[DFT (r2SCAN)] Cs3AgBr4 in #221: density = 3.950 g/cm³, mean distance to the nearest neighbour = 3.515 Å, lattice constant a = 7.029 Å, mean distance from Ag to its 6 nearest neighbours = 3.515 Å, mean distance from Cs to its 6 nearest neighbours = 3.515 Å
[DFT (r2SCAN)] HfZr3V4Ge4 in #107: density = 7.826 g/cm³, mean distance to the nearest neighbour = 2.641 Å, lattice constant a = 5.242 Å, lattice constant c = 14.62 Å, mean distance from Hf to its 5 nearest neighbours = 2.772 Å, mean distance from Zr to its 5 nearest neighbours = 2.773 Å
[DFT (r2SCAN)] zinc-blende ZnSe in F-43m, +0.75% uniaxial strain along [110]: density = 5.256 g/cm³, mean distance to the nearest neighbour = 2.454 Å, shortest distance from Se to its first shell of neighbours = 2.454 Å, longest distance from Se to its first shell of neighbours = 2.458 Å, mean transverse strain = -0.219 % [lab value: unstrained ZnSe (zincblende, F-43m): density 5.27 g/cm³]
[DFT (r2SCAN)] RuNi2Al3 in P4/mmm: density = 6.726 g/cm³, mean distance to the nearest neighbour = 2.510 Å, lattice constant a = 2.968 Å, lattice constant c = 8.393 Å, mean distance from the Ni site to its 14 nearest neighbours = 2.681 Å
[DFT (r2SCAN)] LuPt2Al3 in P6/mmm: density = 10.50 g/cm³, mean distance to the nearest neighbour = 2.672 Å, lattice constant a = 5.308 Å, lattice constant c = 4.186 Å, mean distance from the Lu site to its 18 nearest neighbours = 3.275 Å
[r2SCAN+D3(BJ)] HfSn2S5Se in #156: density = 5.181 g/cm³, mean distance to the nearest neighbour = 2.577 Å, lattice constant a = 3.676 Å, lattice constant c = 17.95 Å, mean distance from the Sn site to its 6 nearest neighbours = 2.598 Å
[DFT (r2SCAN)] PtFe2Pd in P4/mmm: density = 12.43 g/cm³, mean distance to the nearest neighbour = 2.677 Å, mean distance from Pd to its 12 nearest neighbours = 2.693 Å, mean distance from Fe to its 12 nearest neighbours = 2.693 Å
[DFT (PBEsol)] ScInSe2 in #38: density = 6.018 g/cm³, mean distance to the nearest neighbour = 2.729 Å, lattice constant a = 4.112 Å, lattice constant b = 3.837 Å, lattice constant c = 11.11 Å, mean distance from the Sc site to its 9 nearest neighbours = 2.974 Å
[DFT (r2SCAN)] VMo3N4 in P-3m1: density = 8.484 g/cm³, mean distance to the nearest neighbour = 2.131 Å, lattice constant a = 2.831 Å, lattice constant c = 11.13 Å, mean distance from the V site to its 6 nearest neighbours = 2.099 Å
[DFT (r2SCAN)] ReAlGe in #129: density = 11.05 g/cm³, mean distance to the nearest neighbour = 2.616 Å, lattice constant a = 3.246 Å, lattice constant c = 8.155 Å, mean distance from the Ge site to its 10 nearest neighbours = 2.678 Å
[hybrid DFT (HSE06)] Sc2Se3 in #12: density = 4.466 g/cm³, mean distance to the nearest neighbour = 2.638 Å, lattice constant a = 14.35 Å, lattice constant b = 3.868 Å, lattice constant c = 9.070 Å, β of the conventional cell = 105.1 ° [lab value: Sc2Se3 (Sc2S3 type, orthorhombic, Fddd): density 4.55 g/cm³ (298 K)]
[DFT (PBEsol)] Cr7Al2 in #164: density = 6.544 g/cm³, mean distance to the nearest neighbour = 2.343 Å, lattice constant a = 4.080 Å, lattice constant c = 7.358 Å, mean distance from the Cr site to its first shell of neighbours = 2.540 Å
[DFT (r2SCAN)] NiPdIn4 in #123: density = 8.366 g/cm³, mean distance to the nearest neighbour = 2.695 Å, mean distance from Pd to its 8 nearest neighbours = 2.759 Å, mean distance from Ni to its 8 nearest neighbours = 2.682 Å
[DFT (r2SCAN)] FrCsIn2S4 in #5: density = 4.132 g/cm³, mean distance to the nearest neighbour = 2.785 Å, lattice constant b = 12.18 Å, lattice constant c = 6.454 Å, β of the conventional cell = 115.9 °, mean distance from Fr to its 6 nearest neighbours = 3.755 Å
[DFT (r2SCAN)] NbMo5PtAg in Pmm2: density = 11.41 g/cm³, mean distance to the nearest neighbour = 2.559 Å, lattice constant a = 5.022 Å, lattice constant b = 5.035 Å, lattice constant c = 5.039 Å, mean distance from the Ag site to its 12 nearest neighbours = 2.821 Å
[DFT (r2SCAN)] Au2AgGa2 in P-3m1: density = 11.39 g/cm³, mean distance to the nearest neighbour = 2.614 Å, lattice constant a = 4.468 Å, lattice constant c = 5.406 Å, mean distance from the Au site to its 8 nearest neighbours = 2.723 Å
[DFT (r2SCAN)] Pb3GeSi10 in R3m: density = 4.806 g/cm³, mean distance to the nearest neighbour = 2.413 Å, lattice constant a = 4.072 Å, lattice constant c = 70.36 Å, mean distance from the Pb site to its 4 nearest neighbours = 2.646 Å
[DFT (r2SCAN)] Nb5W in #12: density = 10.20 g/cm³, mean distance to the nearest neighbour = 2.808 Å, lattice constant a = 10.40 Å, lattice constant b = 3.266 Å, lattice constant c = 6.566 Å, β of the conventional cell = 108.7 °
[DFT (r2SCAN)] Ta2RhAl3 in #194: density = 9.931 g/cm³, mean distance to the nearest neighbour = 2.618 Å, lattice constant a = 5.146 Å, lattice constant c = 7.957 Å, mean distance from the Rh site to its 6 nearest neighbours = 2.499 Å
[DFT (r2SCAN)] MgTaIr2 in #225: density = 15.78 g/cm³, mean distance to the nearest neighbour = 2.722 Å, lattice constant a = 6.285 Å, mean distance from the Ta site to its 8 nearest neighbours = 2.722 Å
[DFT (r2SCAN)] LuIn2Al in #123: density = 8.229 g/cm³, mean distance to the nearest neighbour = 3.123 Å, lattice constant a = 4.417 Å, lattice constant c = 4.464 Å, mean distance from the Lu site to its 12 nearest neighbours = 3.134 Å
[DFT (r2SCAN)] GaAl3N2As2 in #156: density = 4.186 g/cm³, mean distance to the nearest neighbour = 2.092 Å, lattice constant a = 3.576 Å, lattice constant c = 11.77 Å, mean distance from the As site to its 4 nearest neighbours = 2.357 Å
[DFT (r2SCAN)] AgAsSe in #62: density = 5.655 g/cm³, mean distance to the nearest neighbour = 2.440 Å, lattice constant a = 12.38 Å, lattice constant b = 4.011 Å, lattice constant c = 6.190 Å, mean distance from the As site to its 4 nearest neighbours = 2.520 Å
[hybrid DFT (HSE06)] Al4Se5S in P1: density = 3.586 g/cm³, mean distance to the nearest neighbour = 2.345 Å, lattice constant a = 6.713 Å, lattice constant b = 6.767 Å, lattice constant c = 7.298 Å, mean distance from Se to its 2 nearest neighbours = 2.384 Å